Computed values

r2SCAN run on InHg (space group R-3m) finished: mean density of states in a window of roughly ±0.2 eV centred on EF = 0.379 states/eV per atom, average vF = 13.33 10⁵ m/s
HSE06@PBE run on ordered Mg0.5Zn0.5S0.5Se0.5 (space group P3m1), (0001)-plane biaxial strain: -1.2% finished: calculated bandgap = 3.06 eV
PBE run on NbLiSO (space group Pmm2), ε_[100] = -1.6%, uniaxial finished: mean density of states in a window of roughly ±0.2 eV centred on EF = 0.302 states/eV per atom, average vF = 2.788 10⁵ m/s, E(ε) − E(0) = 1.729 meV atom⁻¹, uniaxial stress (tension positive) = -2.144 GPa
r2SCAN run on RuTaBa2O6 (space group P4/mmm), ε_[100] = -3%, uniaxial finished: c lattice constant = 8.153 angstrom, volumetric mass density = 8.167 g/cm³, mean nearest-neighbor separation = 2.138 angstrom, minimum distance from Ta to its nearest neighbors = 1.966 angstrom, maximum distance from Ta to its first-shell neighbors = 2.061 angstrom, average lateral strain = 0.904 %